[LDA] Bi3SnIn12 (P4/mmm), In_Bi× center (site 2 of 2), pure-element reservoirs, 32-atom supercell (remark: doubtful: it includes the strain energy of another functional's geometry): formation energy = 0.0 eV
[PBEsol] SnAgCsCl6 (P312): lowest ω_opt(Γ) (< 0 if imaginary) = 21.13 cm^-1
[LDA] LaSb2 (P4/nmm): density of states N(E) averaged over approximately EF ± 0.2 eV = 0.843 states/eV per atom
[r2SCAN] Cu3MgBa2As4 (P-4m2), V_Cu× center (4-fold site), 30 atoms per supercell: density of states N(E) averaged over approximately EF ± 0.4 eV = 0.316 states/eV per atom
[PBEsol] full-Heusler SnRu2Zr, V_Sn× center, 32 atoms per supercell: density of states N(E) averaged over approximately EF ± 0.4 eV = 0.650 states/eV per atom
[HSE06] PtSr3 (P312), Au_Pt center, on 1 of 6 sublattice sites: density of states N(E) averaged over approximately EF ± 0.4 eV = 0.563 states/eV per atom
[SevenNet-0 (machine-learned potential)] Sc3NdO8 (Cm): G_Hill = 40.22 GPa, aggregate Young's modulus Y (VRH) = 109.3 GPa, largest normal-mode wavenumber at the simulation cell's Brillouin-zone center = 747.7 cm^-1, formation energy referenced to the C2/m phases of ScO2 and NdO2 = 29.74 meV per atom, ν (Hill average) = 0.358, vL (polycrystal) = 6.203 km s⁻¹
[PET-MAD-S 1.6 (machine-learned potential)] Y3GeC (Pm-3m): compression modulus = 85 GPa
[r2SCAN] Zn2Ta3N (P4132): theoretical VBM–CBM gap = 0.0 eV
[r2SCAN] AgBO2 (C2/c), (001) surface, 5.7 Å film: VBM depth below vacuum = 6.6 eV
[r2SCAN] In4Zr3HfN8 (I4mm): density of states N(E) averaged over approximately EF ± 0.4 eV = 0.169 states/eV per atom, formation energy referenced to the P4/nmm phases of HfInN2 and ZrInN2 = -0.715 meV per atom
[HSE06] Zn15Ir (P-6m2), Cd_Zn center (site 1 of 5), on 1 of 45 sublattice sites: density of states N(E) averaged over approximately EF ± 0.4 eV = 0.200 states/eV per atom